At the DFT (r2SCAN) level, Al6Mn2Cr6ZrY3C6 (space group Cm) shows a ΔHf of -0.37 eV/atom.
According to r2SCAN+rVV10, HgGa6GeAs8 (space group F-43m) has a ΔHf of -0.28 eV/atom.
According to DFT (r2SCAN), VCo2Ir (space group P4/mmm) has a ΔHf of -0.22 eV/atom.
According to r2SCAN+U+rVV10, V8Al2LuNaCs2Si14O46 (space group P2) has a ΔHf of -2.87 eV/atom.
At the r2SCAN+rVV10 level, IrSe2 (iridium(IV) selenide) (space group Pnma) (no spin) shows a ΔHf of -0.41 eV/atom.
According to r2SCAN+rVV10, Au5CuSe3 (space group P-3m1) has a ΔHf of 0.10 eV/atom.
According to DFT (r2SCAN), CaZnSn2 (space group R-3m) has a ΔHf of -0.41 eV/atom.
According to hybrid DFT (HSE06), MoFeLa2O6 (space group P2_1/c) has a ΔHf of -2.67 eV/atom.
According to DFT (r2SCAN), SrKCsSi4 (space group P2_13) has a ΔHf of -0.25 eV/atom.
At the DFT (r2SCAN) level, MgGa2SiP4 (space group I-42m) shows a ΔHf of -0.51 eV/atom.
At the hybrid DFT (HSE06) level, GdO2 (space group C2/m) shows a ΔHf of -2.96 eV/atom.
At the DFT (r2SCAN) level, AlIrO6H6 (space group P2_1) shows a ΔHf of -1.39 eV/atom.
At the r2SCAN+U level, CrFeCuAgO4 (space group R3m) shows a ΔHf of -1.46 eV/atom.
At the r2SCAN+U level, LiCuO2 (space group C2/m) shows a ΔHf of -1.24 eV/atom.
According to r2SCAN+rVV10, Bi4Ag4Sr3Ba (space group P2/m) has a ΔHf of -0.73 eV/atom.
At the r2SCAN+U level, Ti2Ge2O5 (space group C2/m) shows a ΔHf of -2.28 eV/atom.
At the DFT (r2SCAN) level, Nb2Te5 (space group P2_1/m) shows a ΔHf of -0.47 eV/atom.
At the DFT (r2SCAN) level, Cd2Na2OTe2 (space group P-1) (no spin) shows a ΔHf of -0.93 eV/atom.
At the DFT (r2SCAN) level, Hf2Ag3B3 (space group Imm2) shows a ΔHf of -0.30 eV/atom.
At the DFT (r2SCAN) level, Ga2Fe5MnN8 (space group P-42m) shows a ΔHf of -0.27 eV/atom.
According to hybrid DFT (HSE06), Mo2ThAcRa4O12 (space group P2/m) has a ΔHf of -2.74 eV/atom.
At the DFT (r2SCAN) level, NiB8 (space group P-1) shows a ΔHf of 0.02 eV/atom.
According to r2SCAN+U, PtNiGeO5 (space group P-1) has a ΔHf of -1.25 eV/atom.
According to hybrid DFT (HSE06), W10O3N15 (space group Cm) has a ΔHf of -0.59 eV/atom.